Formula, Symmetry, System, Method, Remark, Result
dissociation of BOI into BI and O in the gas phase, -, -, B2GP-PLYP-D3(BJ)//ωB97X-D3(BJ), not checked against measurements, bond dissociation energy at 0 K 8.59 eV
gaseous RuF2(OH)⁻, -, "quintet, anion of: difluoro(hydroxo)ruthenium", PBE0-D3(BJ)//ωB97X-D3(BJ), "the singlet is spin-contaminated, so the true gap may differ much; a ground state's spin is unsure", electronic energy of the singlet relative to the quintet 0.57 eV
anatase (titanium dioxide), -, "yttrium substituting for titanium (YTi), defect charge +1, total spin 1, point group approx. D2d", HSE06 hybrid DFT, "a lower, rearranged state exists", net spin on all the O atoms 2.10 electrons; net spin on all the Ti atoms -0.09 electrons; net spin on all the Y atoms 0.00 electrons
InGaZnO4, P2/m, "Al on Ga's site next to a vacancy of O, with its cations ordered, on the O site with 1 Ga + 3 In neighbours at a mean 2.15 Å, net spin 1 μB at charge +1 and 0 μB at charge 0, in a metastable form at charge 0", DD-r2SCAN + one-dimensional multiphonon theory with HSE06 coupling, "one charge is never the lowest (negative U); the pair isn't bound at some charges; near or past the s-wave limit, so it only shows fast capture; such values missed their lab check badly, and real capture can be far faster", direct multiphonon capture cross-section at 300 K (electron capture at charge +1) 2.8e-12 cm²
amorphous In-Ga-Zn oxide (In:Ga:Zn = 2:1:1), -, "O atom (neighbours Ga at 1.92 Å (which has 5 O), In at 2.08 Å (6 O), In at 2.11 Å (6 O)), defect-free, quenched sample 4, 1 eV broadening, energy scale calibrated to ZnO's measured peak", LAK with a full core hole on r2SCAN geometries, such values missed their lab check; a learned potential made the glass, onset of the O K-edge absorption (where the cross-section reaches 0.25 Mb) 531.34 eV; centroid of the O K-edge absorption (over 528 to 548 eV) 538.78 eV; peak energy of the O K-edge absorption (1st of 4 peaks) 533.4 eV; peak energy of the O K-edge absorption (2nd of 4 peaks) 538.6 eV; peak energy of the O K-edge absorption (3rd of 4 peaks) 540.2 eV; peak energy of the O K-edge absorption (4th of 4 peaks) 544.8 eV
aqueous oxidation of the Ge-Ge bond of GeH(GeH3)(SiH3)-GeH3 (a cluster model of SiGe) by peracetic acid, -, "oxidation by a one-step mechanism, 1 mol dm⁻³ etchant, 3 explicit water molecules added", ωB97M-V/SMD//B3LYP-D4, this method missed its lab check, electronic energy of the reactant complex relative to the separated reactants -35.9 kJ/mol; electronic energy of the product complex relative to the separated reactants -383.4 kJ/mol
a free-standing (001) film of 2 cation layers cut from polar orthorhombic (Pca21) ZrO2, -, "polar axis c, bare, faces named by its polarization as cut", r2SCAN+rVV10, "not checked against measurements; the film left that phase as it relaxed, and what it became depends on the search", mean bond length in cation layer 1 (counted from the polarization's positive face) 2.039 Å; mean bond length in cation layer 2 (counted from the polarization's positive face) 2.039 Å
"NH2/NH-terminated amorphous Si3N4 (4.3 NH2/nm², 4.3 NH/nm²)", -, "reaction imidazole → N2C3H3* + H* (by N-H scission, opening one of the surface's Si-N bonds), 1.16 nm² surface unit cell", r2SCAN+rVV10, not checked against measurements; its edge-sharing tetrahedra may be unusually reactive; one patch of a glass that a learned potential made; the slab has a lower form, "reaction energy (from the separated reactants to the adsorbed products, with the surface annealed) -0.79 eV"